First-principles data

- a shorted capacitor of polar (Pca21) Hf0.5Zr0.5O2 (001) between W(110) electrodes, 8 cation planes thick, ordered alloy, bcc W strained to fit the film, abrupt single-domain model, polarization counted from cubic fluorite, with Nb in place of the metal of the electrode's first plane at its top interface, at the top electrode: r2SCAN+rVV10 (remark: this method missed its lab check; includes any change in the interface's bonding) change in electron Schottky barrier height on polarization reversal (P away from minus toward the electrode) -0.04 eV, effective electrode screening length (λ_eff) -0.003 angstrom
- F-terminated amorphous HfO₂ (6.7 F nm⁻²), Ti atom (bonded to 4 Cl, and to O and F of the surface) of intact adsorbed TiCl4, adsorbed at an areal density of 0.84/nm²: HSE06 ΔSCF on r2SCAN+rVV10 geometries (remark: not checked against measurements; one small patch, and a learned potential made the glass; the surface is metastable, as it has a lower form; a bond of the surface opens; less sure, as electrons probably drifted into a level that the hole pulls down; less sure for a transition metal in a compound) E_B(Ti 2p3/2) − E_B(Ti 2p3/2 of Ti bonded to 4 Cl in gas-phase TiCl₄) -1.20 eV
- TiSi₂ (Cmcm), Oᵢ center: r2SCAN + defect scattering theory (remark: not checked against measurements) Δρ_0,avg/c in the dilute limit 32.0 μΩ cm per at.%, b-axis residual resistivity per atomic percent in the dilute limit 53.1 μΩ cm per at.%, c-axis residual resistivity per atomic percent in the dilute limit 23.7 μΩ cm per at.%
- YAl₃N₄ (Cm), K_Y center, chemically ordered alloy: r2SCAN with HSE06 band edges (remark: such peaks were too low in GaN) free-to-bound emission peak (radiative hole capture, initial q = -2) 1.46 eV
- rutile TiO₂ (P4₂/mnm), Mg_Ti center, M_tot = 1 μ_B at q = -1, M_tot = 0 μ_B at q = -2: HISS (remark: one charge is never the lowest (negative U); depends on the cell's size; the host also self-traps holes; from an extrapolated curve; such barriers missed their lab check, and real ones can be far lower) classical h⁺ capture barrier (CCD curve crossing, q_initial = -2) 0.11 eV, non-radiative hole-capture barrier by Marcus theory, starting from charge state -2 0.10 eV
- Mg on Zr's site in amorphous Ni50Zr50, mean over sites: PBEsol on r2SCAN geometries (remark: not checked against measurements; a learned potential made the glass; only 2 sites gave a value; sites were chosen for an easy hop of the host's atom) dopant–vacancy pair binding energy, adjacent Zr vacancy, positive if attractive 0.00 eV, vacancy-mediated migration barrier into an adjacent Zr vacancy 0.19 eV
- 4-atom Al nanocluster on bare Si-Co-Si-terminated CoSi₂(111), adsorption only, no surface reaction: RPBE (remark: the same calculation in r2SCAN+rVV10 missed its lab check; the flat form isn't level) E_upright/heaped − E_flat 1.81 eV
- TaN(101̄1) surface (P6̄m2), WC-type, 17.2 Å thick slab, relaxed (1×1) surface cell, cleaved between atomic layers 1.59 Å apart, opposite faces Ta- and N-terminated, N atom 2.14 Å below the topmost atom of the Ta-terminated face: r²SCAN (remark: r2SCAN probably overstates the clean faces' magnetism) outward displacement from the ideal bulk position 0.03 angstrom, lateral atomic relaxation from the bulk-truncated position 0.01 angstrom, Bader charge -1.61 e, nearest N–Ta separation 2.143 angstrom, site-resolved magnetic moment 0.00 Bohr magnetons
- clean GaN(101̄0) surface, surface N atom (bonded to 3 Ga, and to Al of the adsorbate; 0.2 Å above the adsorbate-free surface's top heavy atom; one of 2 alike) beside reacted AlMe2Cl (split into CH3AlCl (on Ga and N) and CH3 (on Ga)), adsorbed at an areal density of 1.01/nm²: r2SCAN on r2SCAN+rVV10 geometries (remark: other products may be lower) Bader charge on N in the ground state -1.80 e, final-state Bader charge of N, including the core-hole charge -1.45 e, peak-to-peak variation of the initial-state nitrogen 1s shift among like atoms 0.24 eV
- cubic Y₂O₃, Zr_Y-F_O complex, charge -1, spin 1/2, on the Y site with 6 O at a mean 2.28 Å, about C1 symmetry, nucleus: Y with 5 O at 2.22 to 2.35 Å and 1 F at 2.31 Å, with the most spin: HSE06 Voronoi spin population of the atom 0.202 electrons, integrated s spin density inside the atomic PAW sphere 0.012 electrons, p-projected spin magnetization within the atom's PAW sphere 0.026 electrons, integrated d spin density inside the atomic PAW sphere 0.104 electrons, atomic f spin population ρ_f (PAW sphere) 0.003 electrons
- rearranged form of bare β-Si3N4(0001), one impact of a neutral 25 eV Br atom, incident along the normal, on a line that passes 1.78 Å from N 0.8 Å below the top and 0.46 Å from Si 1.9 Å below the top, slab at 0 K, at the moment of the greatest force on the projectile: PBEsol on r2SCAN geometries (remark: not checked against measurements; one trajectory, not a mean) potential energy U, with U = 0 for the slab at rest and the projectile infinitely far away 9.50 eV
- amorphous In-Ga-Zn oxide (In:Ga:Zn = 3:1:1), O atom (bonded to 3 In and 1 Ga; 3.91 Å from the defect) at interstitial H (charge -1; as H on metal; nearest metals In at 1.7 Å, Ga at 2.4 Å, Ga at 2.9 Å, In at 2.9 Å and In at 3.2 Å): LAK on r2SCAN geometries (remark: such values missed their lab check; a learned potential made the glass; usually not the lowest form at this charge) nuclear quadrupole coupling constant C_Q of ¹⁷O 1.06 MHz
- SiH(CH₃)₃* on hfac-precovered Ru(0001) (1.3 hfac/nm²), 1.59 nm² cell, hfac: hexafluoroacetylacetonate: RPBE//rev-vdW-DF2 (remark: the same calculation in rev-vdW-DF2 missed its lab check on clean surfaces; an adsorbed state may be short-lived; it may split as it lands) adsorption energy E_ads (negative = bound) 0.13 eV
- bare Cu(100), O atom (bonded to N, and to Cu of the surface) of intact adsorbed N2O, coverage 0.99 per nm²: r2SCAN ΔSCF on r2SCAN+rVV10 geometries (remark: at best metastable, as a reacted form is lower) E_B(O 1s) (E_F = 0, calibrated to one experimental line) 530.14 eV
- Si3Ge (P-4m2) with N on 0.694% of the Si sites (2.5×10²⁰ cm⁻³), ordered alloy, periodic array of neutral dopants, site beside 4 Si, at the undoped r2SCAN lattice, site symmetry m: r²SCAN (remark: not checked against measurements) average linear lattice strain if the cell were allowed to relax -0.150 %, c-axis strain ε_c for an unconstrained cell -0.172 %, strain normal to the c axis if the cell were allowed to relax -0.140 %, solute lattice expansion coefficient (linear strain per solute number density) -5.98 Å3, calculated lattice-strain contribution to the doping-induced band gap change -0.008 eV
- amorphous SiO₂ slab bearing 4.1 OH per square nanometer of surface, band of the C-C stretch of CH3 bonded to C (mixed with the rock of CH3 bonded to C; the higher in wavenumber of 2 such; 2 modes per cell) at the reacting site after the step O-H* + SiMe3(NEt2) → O-SiMe2(NEt2)* + CH4, slab model with a cell area of 1.5 nm²: PBEsol (remark: not checked against measurements; one small patch, and a learned potential made the glass; the product may have lower forms) IR intensity per cell with the field normal to the surface 4.9 km/mol
- ScAl (Pm3̄m), freestanding nanowire (growth direction [111], diameter 1.26 nm), Al₁₉Sc₁₉ per period, 38 atoms in total: r²SCAN (remark: this method missed its lab check on elements' work functions; partly reconstructed from the ideal cut; magnetic here, unlike the bulk, perhaps spuriously) workfunction ϕ 3.53 eV
- amorphous In-Ga-Zn oxide (In:Ga:Zn = 1:4:1), Zn atom (neighbours O at 1.91, 2.18, 2.34 and 2.38 Å; H at 1.72 Å; nearest metal Ga at 2.97 Å; 1.72 Å from the defect) at an O vacancy holding one H (charge -1; as H on metal; the missing O was bonded to 1 In, 1 Ga and 1 Zn; nearest metals Zn at 2.2 Å, Ga at 2.2 Å, In at 2.5 Å, Ga at 2.8 Å and Zn at 3.1 Å): HSE06 ΔSCF on r2SCAN geometries (remark: not checked against measurements; a learned potential made the glass; it may ionize in a larger cell; metals trap two of the electrons, and in HSE06 such forms are almost never as stable as charge +1; without the cell's charged background, about 0.2 eV higher per unit of positive charge) Zn 2p BE shift vs. mean Zn BE of the defect-free film 0.49 eV
- product complex of the gas-phase ligand exchange Hf(N(CH3)2)4 + Al(CH3)2Cl → Hf(N(CH3)2)3Cl + Al(N(CH3)2)(CH3)2, spin-zero state: ωB97M-V//ωB97X-D3(BJ) (remark: not checked against measurements) enthalpy minus the summed enthalpies of the isolated reactants, all at 298 K -218.3 kJ/mol
- amorphous In-Ga oxide (In:Ga = 1:2), O atom (bonded to 2 In and 2 Ga; 3.90 Å from the defect) at interstitial H (charge +1; as a hydroxyl; nearest metals Ga at 2.6 Å, Ga at 2.6 Å, Ga at 2.7 Å, Ga at 3.1 Å and In at 3.3 Å): r²SCAN (remark: not checked against measurements; a learned potential made the glass; includes a lasting rearrangement of the glass; without the cell's charged background, about 0.2 eV higher per unit of positive charge; with the core hole its sign may differ) initial-state O 1s binding energy relative to the average for oxygen in the defect-free film 0.31 eV, initial-state ΔBE(O 1s) vs. the same atom without the defect 0.07 eV
- the aqueous equilibrium [Ge(C2H3O2)(OH)5]²⁻ + C2H4O2 ⇌ [Ge(C2H3O2)2(OH)4]²⁻ + H2O, ligand, in any protonation state: acetate: ωB97M-V/SMD//B3LYP-D4 with 12 explicit outer waters (remark: not checked against measurements, and ωB97M-V/SMD's mean absolute error on binding constants is 2.5 log units) log K at 25 °C 2.0, standard reaction free energy ΔG° at 25 °C -11.3 kJ/mol
- Al substituting for Cu at the Σ5 (310)[001] symmetric tilt grain boundary in θ-CuAl2, 2.2 solute atoms per nm²: r²SCAN (remark: may include another fault beside the boundary; the solute's site lies off the boundary plane) shortest Al-Cu contact 2.36 angstrom, shortest aluminum-aluminum distance 2.59 angstrom, net Bader charge of the Al solute atom 0.53 e, expansion normal to the boundary relative to the clean boundary 0.12 angstrom
- bare AlN(10-10), N atom (bonded to N, and to N of the surface) of intact adsorbed N2O, coverage 1.08 per nm²: PBEsol ΔSCF on r2SCAN+rVV10 geometries (remark: its lab check passed, but had no case like this) N 1s binding energy (referenced to the vacuum level of the adsorbate-free surface, calibrated to one measured line) 404.98 eV, N 1s CLS relative to the substrate component 3.62 eV
- reaction Cu(cyclo[CH2CH2CHCHCH2CHCHCH])* → Cu* + cyclo[CH2CH2CHCHCH2CHCHCH]* on Al/Cu-terminated η2-CuAl(001) (axes b < c < a): rev-vdW-DF2 (remark: this method missed its lab check; the saddle has no imaginary mode on a rigid slab) E_a from the adsorbed reactant 0.25 eV
- freestanding (101)-oriented tetragonal Hf₀.₅Zr₀.₅O₂ (P42/nmc) thin film with a thickness of 5 cation layers, indexing cell: 3.6 × 3.6 × 5.2 Å, cation order: alternating Hf/Zr planes, NH₃ coverage: 3 per 45 Å² cell on each face: PBEsol on r2SCAN+rVV10 geometries (remark: not checked against measurements; it may have no barrier to the lower form; sensitive to the arrangement of H; only metastable) absolute vacuum-level difference between the two surfaces 0.07 eV
- H-passivated Ge(100)-(2×1), each dimer atom bonded to one H, reaction Ge-H* + Ti(NMe2)4 → Ge-Ti(NMe2)3* + HNMe2 (ligand exchange on a hydrogen-ended surface), 1.28 nm² simulation cell: r2SCAN+rVV10 (remark: not checked against measurements) pre-reaction adsorption energy, negative when bound -0.66 eV, reaction energy from separated reactants to separated products -0.47 eV, pre-desorption reaction energy, from separated reactants to adsorbed products -0.70 eV, product desorption energy 0.23 eV
- gaseous Mo(MeCp)2, name: bis(methylcyclopentadienyl)molybdenum: G0W0@ωB97X-D3(BJ)//ωB97X-D3(BJ) (remark: not checked against measurements) BE of occupied level 13 (levels counted from the highest, degeneracies grouped) 13.1 eV, BE of occupied level 14 (levels counted from the highest, degeneracies grouped) 13.2 eV, BE of occupied level 15 (levels counted from the highest, degeneracies grouped) 13.4 eV, BE of occupied level 16 (levels counted from the highest, degeneracies grouped) 13.6 eV, BE of occupied level 17 (levels counted from the highest, degeneracies grouped) 14.5 eV, BE of occupied level 18 (levels counted from the highest, degeneracies grouped) 14.5 eV
- otherwise hydrogen-terminated Si(110) surface, band of the Ge-Si stretch of SiH3 bonded to Ge (one mode per cell) at the reacting site before the step SiH3* → SiH* + H2(g) (at two bonded surface atoms (Ge-SiH3 and Ge-H)), slab model with a cell area of 1.3 nm²: PBEsol (remark: not checked against measurements) IR intensity per cell with the field normal to the surface 0.0 km/mol
- bare Mo(110), surface Mo atom (bonded to 10 Mo, and to Ti of the adsorbate; 0.1 Å below the adsorbate-free surface's top heavy atom) beside intact adsorbed TiF4, coverage 0.89 per nm²: r2SCAN+rVV10 length of the shortest molybdenum–molybdenum bond 2.63 angstrom, longest Mo–Mo bond 3.24 angstrom, bond length between surface Mo and adsorbate Ti 2.65 angstrom
- theta-Al₂O₃, Snᵢ center, at the energy minimum of the migration path: r²SCAN (remark: a rival form or path lies close; not checked against measurements) lowest eigenvalue of the elastic dipole tensor in charge state 0 (positive for lattice expansion) 18.1 eV, P_2 (q = 0), elastic dipole tensor eigenvalue with P_1 ≤ P_2 ≤ P_3 (positive for expansion) 33.5 eV, highest principal component of the elastic dipole tensor, P_max (charge state 0, positive for expansion of the host) 56.8 eV
- Hf–N bond cleavage in HfF₃-NH₂ (a cluster model of an oxidized hafnium nitride surface) by HF₂⁻ in aqueous solution, 3 extra explicit H2O, [etchant] = 1 M, incoming ligand coordinates to the metal first: LC-ωPBE-D3(BJ)/SMD//B3LYP-D4 (remark: this method missed its lab check; the change with temperature is unreliable; the metal has fewer neighbors than in many solids, so may react far more easily than its film; the metal may hold too few waters; ωB97M-V's barriers on metals are below measured ones) log10(k_Eyring/s⁻¹) per bond at 80 °C with 1 mol/L etchant 5.3
- AlN in the wurtzite structure with 12.5% Mg and 12.5% Zr cation substitution in the form of all-dopant cation columns along the c direction, σ = 0, Al₃₆Mg₆Zr₆N₄₈ cell, lowest unconstrained +P → −P path found for 48 f.u.: PBEsol (remark: not checked against measurements) energy barrier to polarisation reversal, ΔE_b 69.0 meV per formula unit